Simulation summary

germanium-doped Hf0.5Zr0.5O2, monoclinic P21/c polymorph, 9.38% cation-site doping, relaxed lattice parameters and positions (zero stress), one Zr15Hf14Ge3O64 SQS, no configurational averaging
functional: PBEsol
remark: not checked against measurements
energy relative to the polar orthorhombic Pca2_1 phase: -44.2 meV per formula unit

F-43m InAs containing 2.8×10²⁰ cm⁻³ of Cd_In defects (1.56% of In sites), periodic doping, neutral charge state, lattice vectors held at pristine r2SCAN+rVV10 values, SOC off
functional: r2SCAN
remark: not checked against measurements
depth of the Fermi level below the VBM (pristine host, same hole density, compensating jellium): 0.115 eV

cyclo[CH(SiI2)CHCHCHCH](ad) → C5H5(ad) + SiI2(ad) reaction on the Si termination of TiSi(210) (unit cell with b < c < a)
functional: RPBE//rev-vdW-DF2
remark: not checked against measurements; a bond is so stretched that an adsorbate may be little more than its pieces
ΔEr (each adsorbed species calculated separately): -0.63 eV

diamond-cubic Ge, fluorine–carbon defect pair (F_{i}–C_{Ge}), most favourable atomic arrangement for each defect charge
functional: HSE06
(+1/-1) charge transition level above the VBM at -1.5% hydrostatic volume change: 0.240 eV
(+1/-1) charge transition level above the VBM at +1.5% hydrostatic volume change: 0.309 eV
Ev-referenced +1/-1 charge-state transition energy at -2% biaxial strain in the (001) plane, most favourable orientation: 0.123 eV
Ev-referenced +1/-1 charge-state transition energy at +2% biaxial strain in the (001) plane, most favourable orientation: 0.169 eV
CTL (+1/-1) from the valence band edge at -1% strain, [110] uniaxial loading, most favourable orientation: 0.211 eV
CTL (+1/-1) from the valence band edge at +1% strain, [110] uniaxial loading, most favourable orientation: 0.269 eV